Calculated properties

GeSi5 (space group #164), uniaxial [0001] strain of -2% by r2SCAN meta-GGA -> average strain perpendicular to the loading direction 0.339 %
ordered Al0.5Ga0.5N (space group #156), uniaxial [0001] strain of +2.4% by DFT (PBEsol) -> average strain perpendicular to the loading direction -0.431 %
Mg7MnO8 (space group #123), uniaxial [110] strain of +0.5% by r2SCAN meta-GGA -> average strain perpendicular to the loading direction -0.097 %
MnFe4Al3 (space group #123), uniaxial [001] strain of -2% by DFT (PBEsol) -> average strain perpendicular to the loading direction 0.650 %
delafossite copper indium oxide, uniaxial [1-100] strain of -0.5% by DFT (PBEsol) -> average strain perpendicular to the loading direction 0.134 %
CaCuZn2Se4 (space group I-42m), +1.2% uniaxial strain along [110] by r2SCAN meta-GGA -> average strain perpendicular to the loading direction -0.510 %
In3GaN3Sb (space group P3m1), +0.5% uniaxial strain along [0001] by r2SCAN+rVV10 -> average strain perpendicular to the loading direction -0.041 %
Ga2Al2PAs3 (space group P3m1), -1% uniaxial strain along [0001] by HSE06 hybrid DFT -> average strain perpendicular to the loading direction 0.179 %
Y3PdIn5 (space group P-62m), -0.75% uniaxial strain along [1-100] by r2SCAN meta-GGA -> average strain perpendicular to the loading direction 0.214 %
CaSnTeO6 (space group #149), uniaxial [1-100] strain of +3% by HSE06 hybrid DFT -> average strain perpendicular to the loading direction -0.981 %
hexagonal tungsten disilicide, uniaxial [1-100] strain of -1.6% by r2SCAN meta-GGA -> average strain perpendicular to the loading direction 0.313 %
Sn3S2Te4 (space group #156), uniaxial [11-20] strain of +3% by rev-vdW-DF2 -> average strain perpendicular to the loading direction -1.816 %
Hf2RuAl3 (space group #194), uniaxial [11-20] strain of +3.6% by r2SCAN meta-GGA -> average strain perpendicular to the loading direction -0.856 %
In4Ga2AlP7 (space group #160), uniaxial [1-100] strain of -0.5% by r2SCAN meta-GGA -> average strain perpendicular to the loading direction 0.132 %
delafossite silver aluminate (space group #166), uniaxial [1-100] strain of -2.4% by HSE06 hybrid DFT -> average strain perpendicular to the loading direction 0.464 %
beta-CuCNS (space group #160), uniaxial [11-20] strain of -1.6% by HSE06 hybrid DFT -> average strain perpendicular to the loading direction 0.324 %